Computed values

compound  case  theory  remark  result
one H2 molecule on free-standing monolayer h-BN with a four-atom hole (one N and its three neighbours) whose 6 rim atoms each carry one H  -  rev-vdW-DF2 on r2SCAN+rVV10 geometries  r2SCAN+rVV10 missed its lab check on the few such cases measured; partly strain, at r2SCAN+rVV10's lattice constant  potential energy at the permeation saddle point relative to infinite gas–sheet separation 0.44 eV; permeation barrier from the physisorbed state 0.51 eV
a-InGaO (In:Ga = 1:1)  O atom (bonded to 2 In and 1 Ga at 1.83 to 2.13 Å), defect-free, quenched sample 3  LAK on r2SCAN geometries  such values missed their lab check; a learned potential made the glass  ¹⁷O NMR quadrupolar coupling parameter C_Q 5.01 MHz
adsorbed NH₃ on clean AlN(101̄0)  coverage 1.08 per nm², intact  RPBE-D3//r2SCAN+rVV10  not checked against measurements  binding energy to the surface (negative if bound) -1.73 eV
surface reaction CCHCHCCCHO(ads) + O(ads) → CCHCHCCCO(ads) + OH(ads) on Rh(211)  -  optB88-vdW//rev-vdW-DF2  not checked against measurements  reaction energy with each species adsorbed separately 0.02 eV
decomposition of surface-bound WOCl to surface-bound WO and chlorine adatom on W(110)  -  harmonic transition-state theory on RPBE//rev-vdW-DF2  -  lg(k_fwd/s⁻¹) at 200 °C 4.3; lg(k_fwd/s⁻¹) at 300 °C 5.8; lg(k_fwd/s⁻¹) at 400 °C 6.8; log10 of the reverse reaction rate per site in s⁻¹ at unit coverages and 300 °C 11.7
methylated a-SiO₂ slab modeling SiOCH, bearing 2.8 Si-CH₃ groups and 1.4 OH groups per nm²  (tert-butyl)(dimethylamino)dimethylsilane adsorbed, 1.45 nm² cell  optB88-vdW//r2SCAN+rVV10  not checked against measurements; one patch of a glass that a learned potential made; the slab may have a lower form  molecular ΔE_ads (negative for binding) -1.06 eV
restructured bare (010) surface of β-Ga₂O₃ following adsorption of 15.3 molecules of HF per square nanometer  1.37 nm² cell  HSE06//r2SCAN+rVV10  a rebuilt layer, which a real surface needn't reach  vacuum level shift relative to the unmodified surface, referenced to the electrostatic potential deep in the slab -0.36 eV
baddeleyite-type HfO₂  sulfur-hydrogen pair (S_O–Hᵢ), charge +1, on the O site with 3 Hf at 2.04 to 2.14 Å, atom: Hf with 6 O at 2.04 to 2.27 Å and 1 S at 2.57 Å, 2.6 Å from the defect  r2SCAN ΔSCF  such values missed their lab check, which had only other elements; the frozen core may make Hf's shifts 10 to 20% too large  Hf 4f BE shift vs. pristine crystal 0.16 eV; initial-state term of ΔEB(Hf 4f) (defective minus perfect crystal) 0.31 eV; final-state contribution to the Hf 4f core-level shift relative to the perfect crystal -0.15 eV